First-principles data

Mo(110) with 0.5 ML O in threefold hollows, (2×1), one impact of a neutral 25 eV Xe atom, incident along the normal, on a line that passes 0.97 Å from Mo 0.1 Å below the top and 1.70 Å from Mo at the top, slab at 0 K by r2SCAN molecular dynamics (remark: one trajectory, not a mean) → kinetic energy of the remaining atoms at the end of the simulation (619 fs) 4.43 eV, potential-energy increase ΔEp in the final frame, at 619 fs 5.01 eV, time-integrated power lost through damping to the surrounding solid at the end of the 619 fs trajectory 13.54 eV
amorphous SiO₂ bearing OH, reconstructed and then loaded with 1.4 HCl per square nanometre, recoil ejection of H2O from the surface, kick along the outward normal to the group H2O as a whole, which has no covalent bonds to the surface and whose O lies 2.30 Å below the highest atom, 1.45 nm² cell at 0 K by r2SCAN molecular dynamics (remark: not checked against measurements; a learned potential made the glass) → estimated outward kinetic energy of the ejected H₂O after a recoil of 1.128 eV 0.09 eV, estimated outward kinetic energy of the ejected H₂O after a recoil of 1.682 eV 0.64 eV
β-Si₃N₄(0001) (NH₂: 6.0 nm⁻², NH: 6.0 nm⁻²), band of the bend of CH bonded to two C and Ru (mixed with the C-C stretch of CH bonded to two C and Ru; the highest in wavenumber of 4 such; 2 modes per cell) at the reacting site after the step N-H* + RuCp2 → N-Ru(C5H5)* + CpH, 1.5 nm² cell by r2SCAN+rVV10 (remark: the product may have lower forms) → portion of the band attributable to the stated motion 56 %
theta-aluminum(III) oxide, Si on the Al site complexed with Si on the Al site (Si_Al–Si_Al), charge +1, spin 1/2, on the Al site with 4 O at a mean 1.77 Å and the Al site with 4 O at a mean 1.77 Å, about Cs symmetry, nucleus: Si with 4 O at 1.67 to 1.73 Å, part of the defect and with the most spin, mean of 2 alike by r2SCAN on HSE06 geometries (remark: this charge is never the stable one) → spin-up minus spin-down electron count in the atom's Voronoi cell 0.266 electrons
SiMe3(NMe2) adsorbed on Ge(100)-(2×1), with one SH and one H on each dimer, and every SH on the same side of the row, coverage 0.78 per nm², intact by r2SCAN+rVV10 (remark: at best metastable, as a reacted form is lower in r2SCAN+rVV10) → deformation energy of the substrate 0.22 eV, adsorbate contribution to the deformation energy 0.05 eV, interaction energy of the deformed adsorbate and surface -0.82 eV, nonlocal vdW term of the adsorption energy -0.35 eV
the reaction ZrI4* + AlI2* → AlI3* + ZrI3* on Al-terminated D023-ZrAl3(110) by harmonic transition-state theory on optB88-vdW//rev-vdW-DF2 (remark: the same calculation in rev-vdW-DF2 missed its lab check on barriers; only an estimate, as no saddle converged; further bonds break past the saddle) → log10 of the forward reaction rate per site in s⁻¹ at unit coverages and 200 °C 8.0, log10 of the forward reaction rate per site in s⁻¹ at unit coverages and 300 °C 8.8, log10 of the forward reaction rate per site in s⁻¹ at unit coverages and 400 °C 9.4, log10 of the reverse rate coefficient in s⁻¹ per surface site at 300 °C, for unit coverages of the reacting species 11.3
Pt-Al compound Pt₂Al₃ (P3̄m1, no. 164), free-standing 0.58 nm diameter [2-1-10] nanowire, 7 atoms per repeat, as Al4Pt3 by RPBE on rescaled r2SCAN geometries (remark: this method missed its lab check on elements' work functions) → WF 4.33 eV
amorphous In2O3, In atom (bonded to 5 O; 3.87 Å from the defect) at interstitial H (charge -1; as H on metal; nearest metals In at 1.9 Å, In at 2.0 Å, In at 2.8 Å, In at 3.0 Å and In at 3.3 Å) by LAK on r2SCAN geometries (remark: such values missed their lab check, which had only other elements; a learned potential made the glass; usually not the lowest form at this charge; the sign means little, as η is near 1) → C_Q (e²qQ/h) of ¹¹⁵In -147 MHz
baddeleyite-type hafnium(IV) oxide, Ti on the Hf site complexed with N on the O site (Ti_Hf–N_O), charge 0, spin 1/2, on the O site with 3 Hf at a mean 2.08 Å, about C1 symmetry, nucleus: O with 3 Hf at 2.13 to 2.22 Å and 1 Ti at 2.29 Å, 2.89 Å from the atom with the most spin by HSE06 (remark: this charge is never the stable one) → atomic p spin population ρp (PAW sphere) 0.014 electrons
zinc-blende GaAs (F-43m), Rh on Ga's site, net spin 2 μB at charge 0 and 3 μB at charge -1 by HISS (remark: the spin is unsure; such values missed their lab check) → emission linewidth at 0 K for electron capture by the 0 charge state 0.13 eV
reaction 1/3 [CuCl]3(g) + 1/2 CH3CH(CH3)OH(g) → Cu(s) + 1/2 CH3C(CH3)O(g) + HCl(g) by CCSD(T) with measured sublimation enthalpies → reaction enthalpy ΔH at T = 298 K 0.41 eV
AlH3(N(CH3)3) adsorbed on Al-terminated Al3Ta(110) precovered with 5.7 I per nm², 1.4 nm² cell by optB88-vdW//rev-vdW-DF2 (remark: the same calculation in rev-vdW-DF2 missed its lab check on clean surfaces; the layer rearranges into a higher form than its reference, and a lower one may exist; an adsorbed state may be short-lived; it binds differently on the clean surface) → change in adsorption energy relative to the clean surface (positive = weaker binding) -0.17 eV